Computed values

formula, space group, system, functional, remark, result
amorphous In-Zn oxide (In:Zn = 1:3), -, "O atom (bonded to 2 In and 2 Zn; 3.69 Å from the defect) at interstitial H (charge -1; as a hydroxyl; nearest metals Zn at 2.4 Å, Zn at 2.5 Å, Zn at 2.6 Å, Zn at 2.6 Å and Zn at 2.7 Å)", DFT (r2SCAN), "not checked against measurements; a learned potential made the glass; it may ionize in a larger cell; metals trap two of the electrons, and in HSE06 such forms are almost never as stable as charge +1; without the cell's charged background, about 0.2 eV higher per unit of positive charge; with the core hole its sign may differ", initial-state O 1s binding-energy shift (relative to its element's mean in the defect-free film) 0.31 eV; initial-state O 1s binding-energy shift (relative to the same atom without the defect) 0.04 eV
polar orthorhombic (Pca21) HfO2 with Ba on 3.12% of the cation sites and compensating vacancies on 1.56% of the O sites, -, "(111) film at -2% biaxial strain, one quasi-random Hf31BaO63 cell", DFT (PBEsol), not checked against measurements, lattice constant a 5.203 Å; lattice constant b 4.984 Å; lattice constant c 5.032 Å
Rh, Fm-3m, "Ge migration by the vacancy mechanism, path: the lowest for long-range travel, on Rh's site, paired with a vacancy of Rh", DFT (PBEsol), this method missed its lab check, migration volume (positive if pressure raises the barrier) 2.3 Å³; slope of the migration barrier with tensile biaxial strain in the (111) plane (minimum over orientations) -87 meV/%; slope of the migration barrier with tensile biaxial strain in the (111) plane (maximum over orientations) -18 meV/%; slope of the migration barrier with tensile strain under uniaxial stress along [100] (minimum over orientations) -103 meV/%; slope of the migration barrier with tensile strain under uniaxial stress along [100] (maximum over orientations) 27 meV/%
bare Mo(110), -, "reaction [C6H17N2Si]* + Mo(CO)6 → [C6H17N2Si]Mo(CO)5* + CO at a full inhibitor layer of bis(dimethylamino)dimethylsilane (bound by SiMe2(NMe2)2 → SiC6H17N2* + ½ H2; 2.0 per nm²), 1.54 nm² cell", rev-vdW-DF2//r2SCAN+rVV10, not checked against measurements; other bonds change too, reaction energy (from the separated reactants to the adsorbed products) 0.33 eV; reaction energy (from the separated reactants to the separated products) 0.49 eV
low-density amorphous form of SiO₂, -, "one Xe atom, most stable location in one simulation box, center-to-nearest-atom distance in undisturbed glass: 3.6 Å, shortest contact: Xe···O 3.62 Å", r2SCAN on r2SCAN+rVV10 geometries, not checked against measurements; the glass is a bond-switching model, "solution energy (from the free gas, negative if bound) -0.08 eV"
Ti₃₆Al₅₄C₁₀ (amorphous), -, liquid-quenched, LDA on PBEsol geometries, some light atoms bonded to each other; a learned potential made the glass, density of states at the Fermi level 0.63 states/(eV atom)
Ge, Fd-3m, "under a constant hydrostatic pressure of 8 GPa, in tension along [111], other stresses relaxed, stress and strain counted from the hydrostatic state", DFT (PBEsol), -, true tensile stress (at 1% tensile strain) 1.68 GPa; true tensile stress (at 2.5% tensile strain) 4.19 GPa; true tensile stress (at 5% tensile strain) 8.06 GPa; true tensile stress (at 7.5% tensile strain) 11.6 GPa; true tensile stress (at 10% tensile strain) 14.6 GPa; true tensile stress (at 12.5% tensile strain) 16.9 GPa
"aqueous cleavage of the Ga-O bond of Ga(OH)2(H2O)-OSn(OH)3 (a cluster model of an oxide of In, Ga, Zn or Sn, such as IGZO or ITO) by HF with H3O⁺", -, "explicit solvation by 3 extra waters, 1 molar etchant in preassociated form, bond from metal to entering group formed first", ωB97M-V/C-PCM//B3LYP-D4, "this method missed its lab check; the change with temperature is unreliable; the metal has fewer neighbors than in many solids, so may react far more easily than its film; the metal may hold too few waters; ωB97M-V's barriers on metals are below measured ones; forms with a further bridge, which can be much lower, were left out", "log10 of the Eyring rate per bond in s⁻¹ (80 °C, 1 mol/L of preassociated etchant) 9.0"
hcp cobalt, P6₃/mmc, "molybdenum–vacancy pair moving on the cobalt sublattice, path: the lowest for long-range travel", RPBE, -, migration barrier 0.90 eV
amorphous InGaZnO4 of low density (5.53 g/cm³), -, "O atom (bonded to 2 In and 1 Ga; 3.86 Å from the defect) at an O vacancy holding one H (charge -1; as H on metal; the missing O was bonded to 2 In and 1 Ga; nearest metals In at 1.9 Å, Ga at 1.9 Å, In at 2.1 Å, Zn at 3.9 Å and Zn at 3.9 Å)", HSE06 on r2SCAN geometries, "such values missed their lab check; a learned potential made the glass; metals trap two of the electrons, and in HSE06 such forms are almost never as stable as charge +1", quadrupole coupling C_Q of ¹⁷O 5.44 MHz
diffusion of the interstitial O along the Σ5 (310)[001] symmetric tilt grain boundary in CsCl-type RuAl, -, -, DFT (r2SCAN), not checked against measurements, "migration barrier (along [001]) 0.83 eV; migration barrier (along [1-30]) 2.73 eV; migration barrier in the easiest direction minus the bulk's -0.77 eV; migration barrier in the easiest direction minus the bulk's, plus the segregation energy -2.46 eV"
copper dialuminide, I4/mcm, "randomly located hydrogen interstitial defects (H_i), N_defects/N_sites = 6.2/100", DFT (PBEsol), -, "root-mean-square displacement of the atoms from their lattice sites 0.12 Å; largest principal strain against the perfect crystal at equal volume (in any cell, uncertain by up to 2 points) 1.8 %; mean number of Al neighbors of an interstitial 2"
second intermediate that forms as the OH⁻ ion splits the Si–N bond of an aqueous Si(NH₂)₃-NH₂ cluster used to model Si3N4, -, "3 further explicit waters, etchant at 1 mol/L, associative path; at this point: adduct", B3LYP-D4/C-PCM, -, Si-N distance (bond to the leaving group) 2.217 Å; Si-O distance (new bond) 1.704 Å; angle between the new bond and the bond to the leaving group 179 degrees
"free-standing defect-free H-phase WSe₂ monolayer with one Mo adatom, at 6% biaxial tensile strain", -, -, RPBE on r2SCAN+rVV10 geometries, not checked against measurements; may not be converged; a trap on the path costs more to leave; this method shows no barrier at that structure, barrier to pass through the sheet from where it lands -0.01 eV
"CH₃CH(CH₃)NC(CH₃)NC(CH₃)CH₃* -> CH₃CH(CH₃)NC(CH₃)NC(CH₂)CH₃* + H* on δ-Ni₂Si(100) with Ni termination, in the b < a < c setting", -, -, RPBE//rev-vdW-DF2, not checked against measurements, reaction energy (each species adsorbed separately) 0.16 eV
non-crystalline In–Ga–Zn oxide with [In]:[Ga]:[Zn] = 1:1:4, -, "O atom (neighbours Zn at 2.01 Å (which has 4 O), Zn at 2.03 Å (4 O), In at 2.14 Å (5 O), In at 2.22 Å (5 O)), sample 1, generated by quenching, no defect introduced, smeared by 1 eV, energy axis anchored to the peak position measured for ZnO", r2SCAN with a full core hole, such values missed their lab check; a learned potential made the glass, onset of the O K-edge absorption (where the cross-section reaches 0.25 Mb) 531.92 eV; centroid of the O K-edge absorption (over 528 to 548 eV) 538.05 eV; peak energy of the O K-edge absorption (1st of 2 peaks) 535.6 eV; peak energy of the O K-edge absorption (2nd of 2 peaks) 543.0 eV
non-crystalline SrTiO₃, -, "reaction Ti-O + H2O → Ti-OH + H-O of one molecule with one Ti-O bond, for cleavage of one typical 1.78 Å bond between the Ti under attack (bound to 4 O) and the departing O (bound to 1 Ti and 3 Sr, at 99°, 108° and 133° to that bond)", transition-state theory on r2SCAN+rVV10, "not checked against measurements; a learned potential made the glass; other bonds change too; may be several orders of magnitude too high; the search is unsure in glasses with a metal; includes the molecule's move from another atom, where it may react more easily; the attacked bond doesn't fully break; no tunnelling or back reaction", "log10 of the rate constant in s⁻¹ (once the molecule is beside the bond, 25 °C) -6.8"
non-crystalline In–Ga–Zn oxide with [In]:[Ga]:[Zn] = 3:1:2, -, "In atom (neighbours O at 2.08, 2.11, 2.13, 2.20 and 2.34 Å; H at 2.01 Å; nearest metal Zn at 3.12 Å; 2.01 Å from the defect) at an O vacancy holding two H (charge +1; as two H on metals; the missing O was bonded to 2 In, 1 Ga and 1 Zn; nearest metals In at 2.1 Å, In at 2.1 Å, Ga at 2.3 Å, Zn at 2.8 Å and Ga at 3.3 Å)", LAK on r2SCAN geometries, a learned potential made the glass; the isotropic part lacks core polarization; this form is never the stable one in HSE06, isotropic ¹¹⁵In hyperfine coupling -60.8 MHz; principal ¹¹⁵In hyperfine value (smallest in size) -58.6 MHz; principal ¹¹⁵In hyperfine value (middle in size) -61.1 MHz; principal ¹¹⁵In hyperfine value (largest in size) -62.7 MHz
non-crystalline Si₃N₄, -, "reaction Si-N + NH3 → Si-NH2 + H-N of one molecule with one Si-N bond, at one 1.65 Å bond picked for a low transition state and for a low product, with the attacked Si bonded to 4 N, and the leaving N to 3 Si at angles of 118° and 132° to the bond, at the transition state", r2SCAN+rVV10, a learned potential made the glass; the attacked bond doesn't fully break, Bader charge of the attacked Si 3.10 e; Bader charge of the leaving N -2.20 e; Bader charge of the molecule's N -1.58 e; Bader charge of the transferred H 0.48 e
single gas-phase pair of neutral Sr and Cs atoms, -, "lowest potential curve found, separated-atom asymptote set to zero", scalar-relativistic CCSD(T), not checked against measurements, interaction energy (1.6 Å apart) 39.33 eV; interaction energy (1.8 Å apart) 21.76 eV; interaction energy (2 Å apart) 12.59 eV; interaction energy (2.2 Å apart) 7.424 eV; interaction energy (2.4 Å apart) 4.648 eV; interaction energy (2.6 Å apart) 3.066 eV
bixbyite indium oxide, Ia3̄, "V_In center, ground-state configuration in each charge state", DD-r2SCAN, not checked against measurements, "lowest principal value of the elastic dipole (positive if it expands the crystal) (charge -3, Fermi level at the valence band top) 8.3 eV; middle principal value of the elastic dipole (positive if it expands the crystal) (charge -3, Fermi level at the valence band top) 8.3 eV; highest principal value of the elastic dipole (positive if it expands the crystal) (charge -3, Fermi level at the valence band top) 15.5 eV"
"atomic H adsorbed on bare Si(111), with adatoms and rest atoms (2×2)", -, adsorbate density 0.65 nm^-2, RPBE-D3//r2SCAN+rVV10, "the same calculation in r2SCAN+rVV10 missed its lab check; the gap nearly closes, so it's sensitive to the cell and method", adsorption energy (negative if bound) -3.00 eV; adsorption energy (against half a free H2 molecule) -0.72 eV
titanium, P6₃/mmc, Si impurity, optB86b-vdW on r2SCAN geometries, the same calculation in r2SCAN missed its lab check, "equilibrium activation energy of diffusion as an interstitial, from its most stable site 2.54 eV"
hafnium silicate, I4₁/amd, "N_O center, charge +2, spin 1/2, about C1 symmetry, nucleus: Hf with 7 O at 2.01 to 2.46 Å and 1 N at 2.19 Å, 2.19 Å from the atom with the most spin", hybrid DFT (HSE06), "a lower, rearranged state exists; the isotropic part lacks core polarization", isotropic ¹⁷⁷Hf hyperfine coupling a -12.6 MHz; axial ¹⁷⁷Hf hyperfine coupling b (A∥ = a + 2b) -0.60 MHz
aqueous reaction H3PO4 + [Si(OH)3(OAl(OH)3)]⁻ → Si(OH)3(OP(O)(OH)2) + [Al(OH)4]⁻, -, "undissociated species, c = 1 mol/L, pure H2O as implicit solvent only", LC-ωPBE-D3(BJ)/SMD//B3LYP-D4, checked against only a few measurements, Gibbs energy of reaction at 25 °C 30.5 kJ/mol
the reaction SiF3I* → SiF3* + I* on Si-terminated IrSi(011) (axes b < a < c), -, -, rev-vdW-DF2, not checked against measurements, reaction energy (each species adsorbed separately) -1.66 eV
single gas-phase pair of neutral Xe and Ba atoms, -, "lowest potential curve found, separated-atom asymptote set to zero", scalar-relativistic LDA, not checked against measurements, interaction energy (0.8 Å apart) 808.4 eV; interaction energy (0.9 Å apart) 525.6 eV; interaction energy (1 Å apart) 350.5 eV; interaction energy (1.1 Å apart) 242.6 eV; interaction energy (1.2 Å apart) 172.8 eV; interaction energy (1.3 Å apart) 125.3 eV
amorphous Al2O3 on amorphous InGaZnO4, -, added C atom (bonded to 1 H at 1.09 Å and 3 O at 1.39 to 1.42 Å; 0.6 Å into the amorphous InGaZnO4 from the interface) at C on O's site with added H (charge +3; 0.3 Å into the amorphous InGaZnO4 from the interface) in a stack, r2SCAN ΔSCF on HSE06 geometries, atoms' shifts narrowly missed their lab check; one small model of the interface; includes a wider rearrangement of the stack; atoms move off their sites; a lower structure may be missing, "core-level C 1s binding energy (from the valence band maximum of amorphous InGaZnO4, calibrated to one measured line) 287.65 eV"
gas-phase reaction Al(C2H5)2(acac) → AlH(C2H5)(acac) + C2H4, -, acac: acetylacetonate, ωB97M-V//PBE0-D3(BJ), not checked against measurements, reaction enthalpy at 298 K 122.9 kJ/mol
(001)-oriented monoclinic HfO₂ between two (111)-oriented TiN electrodes, -, Ti atom (bonded to 3 N at 2.08 to 2.11 Å; in the electrode's outer plane) in a stack, LAK ΔSCF on r2SCAN geometries, atoms' shifts narrowly missed their lab check; one small model of the interface, "core-level Ti 2p3/2 binding energy (from the Fermi level, calibrated to one measured line) 454.59 eV; core-level Ti 2p binding-energy shift (relative to the mean line inside the electrode) -0.49 eV"
bare (001) surface of C54-TiSi₂, -, "N atom (bonded to H and 2 Si) of intact adsorbed SiMe3(NHSiMe3), 0.64 nm⁻² coverage", PBEsol ΔSCF on r2SCAN+rVV10 geometries, "its lab check passed, but had no case like this; the thin slab distorts; the surface is metastable, as it has a lower form; a bond of the surface opens; the hole is probably overscreened in this small cell", "core-level N 1s binding energy (from the Fermi level, calibrated to one measured line) 398.78 eV"
Al7BN8, Cm, "La on B's site, an ordered alloy", DD-RSH-CAM, the carriers may be the host's own, emission width at 300 K (electron capture at charge +1) 0.63 eV